Computed values

formula & space group & functional & remark & formation energy [eV/atom] & observed \\
\hline
Zr$_3$VS$_8$ & No. 166 & r2SCAN+rVV10 & - & -1.6 & - \\
Na$_4$Ag$_2$ICl$_5$ & No. 12 & MACE-MPA-0 (machine-learned potential) & - & -1.4 & - \\
Y$_3$PTe$_2$ & No. 164 & HSE06 hybrid DFT & doubtful: it includes the strain energy of another functional's geometry & -1.7 & - \\
Os$_2$B$_3$ & No. 194 & r2SCAN+SOC & doubtful: it includes the strain energy of another functional's geometry & -0.3 & - \\
Ba$_2$PbZr$_3$O$_9$ & No. 5 & DFT (PBEsol) & - & -3.1 & - \\
chalcopyrite ZnSiAs$_2$ & No. 122 & HSE06 hybrid DFT & - & -0.3 & formation enthalpy = -92.9 kJ/mol, or -0.241 eV/atom \\
Ti$_4$Ta$_3$VN$_4$ & No. 107 & SevenNet-0 (machine-learned potential) & - & -1.1 & - \\
Ti$_4$CP$_2$N & No. 164 & HSE06 hybrid DFT & doubtful: it includes the strain energy of another functional's geometry & -1.3 & - \\
TiMo$_4$S$_8$Se$_2$ & No. 8 & PET-OMat-S (machine-learned potential) & doubtful: it includes the strain energy of another functional's geometry & -0.9 & - \\
SrCaAu$_2$Sn$_2$ & No. 164 & PET-OMat-S (machine-learned potential) & - & -0.7 & - \\
Ba$_4$Rh$_2$AgAuN$_2$ & No. 139 & HSE06 hybrid DFT & - & -0.5 & - \\
Ta$_3$Se$_{12}$I & No. 128 & r2SCAN meta-GGA & - & -0.6 & - \\
Ca$_3$STe$_2$ & No. 194 & HSE06 hybrid DFT & - & -1.9 & - \\
InNiO$_3$ & No. 161 & WC & doubtful: it includes the strain energy of another functional's geometry & -1.2 & - \\
RbNbCl$_6$ & No. 148 & r2SCAN meta-GGA & - & -1.8 & - \\
Hf7Ta & Im-3m & DFT (PBEsol) & - & 0.2 & - \\